- Ti<sub>3</sub>ZrC<sub>2</sub>Se<sub>2</sub> in P3m1, neutral selenium self-interstitial, 32-site supercell, all Δμ = 0 relative to the elemental phases: optB88-vdW (remark: doubtful: it includes the strain energy of another functional's geometry) E<sub>form</sub> 6.6 eV
- Mg2SiO4 in P-3m1, Cu substituting for Mg (site 2 of 2), 1 in 12: HSE06 hybrid DFT calculated maximum bandgap in the neighbourhood of the Fermi energy 3.732 eV, calculated energy of the lowest unoccupied state relative to the highest occupied state 3.732 eV, total spin moment m<sub>s</sub> of the cell 1 Bohr magnetons, highest spin moment of any atom 0.762 Bohr magnetons; vs experimental value: undoped Mg2SiO4 (forsterite, Pnma): band gap = 8.8 eV
- MnBiSe<sub>3</sub> in P2<sub>1</sub>/m, (1 0 0) facet, 12.0 Å thick film: HSE06 hybrid DFT total magnetic moment per atom 0.8 μ_B/atom
- AuPtNb in Cmcm, (0 0 1) facet, 11.6 Å thick film: LDA (VWN) (remark: doubtful: it includes the strain energy of another functional's geometry) surface energy σ 2.4 J/m²
- PtGeS in Pca21, (100) surface, 11.7 Å film: r2SCAN meta-GGA surface energy σ 1.3 J/m²
- Pt<sub>2</sub>FeW in I4/mmm, (1 0 0) facet, 7.5 Å thick film: DFT (PBEsol) mean NN distance 2.563 Å, geometric slab thickness excluding atomic radii 5.631 Å, shortest interatomic distance d<sub>min</sub> 2.492 Å
- Fe<sub>6</sub>MgGe<sub>4</sub> in R-3m, (0001) facet, 6.5 Å thick film: r2SCAN meta-GGA highest spin moment of any atom 2.846 Bohr magnetons
- Co6Al3Ga5 in Pm: MACE-MPA-0 (machine-learned potential) formation energy -0.4 eV per atom
- V5Se4 in I4/m, Si substituting for V (12-fold site), 1 in 15: r2SCAN+SOC density of states within about 0.4 eV of the Fermi energy 0.550 states/eV per atom
- Sc<sub>6</sub>Si<sub>2</sub>C in Fm-3m, (1 1 1) facet, 5.0 Å thick film: DFT (PBEsol) surface energy σ 1.3 J/m²
- MgBeSi2As2P2 in C2: HSE06 hybrid DFT volume per atom 20 Å³/atom
- Ge<sub>3</sub>Si in R-3, neutral silicon vacancy defect, cell size N<sub>atoms</sub> = 64: r2SCAN meta-GGA density of states within about 0.4 eV of the Fermi energy 0.135 states/eV per atom
- Ba<sub>2</sub>GeO<sub>2</sub>S<sub>2</sub> in P2<sub>1</sub>/m, (0 1 0) facet, 9.2 Å thick film: HSE06 hybrid DFT calculated bandgap energy 4.3 eV
- Si<sub>4</sub>CGe<sub>3</sub> in P-4m2, phosphorus-for-germanium substitution (site 1 of 2), 1 out of 12: HSE06 hybrid DFT density of states within about 0.4 eV of the Fermi energy 0.121 states/eV per atom
- Cd<sub>5</sub>Se<sub>3</sub>Te<sub>2</sub> in I-4m2, (1 0 0) facet, 4.4 Å thick film: r2SCAN meta-GGA CBM depth below vacuum 3.6 eV
- CuPd<sub>2</sub>Ta in P4/mmm, (1 1 0) facet, 10.0 Å thick film: r2SCAN meta-GGA density of states within about 0.2 eV of the Fermi energy 0.602 states/eV per atom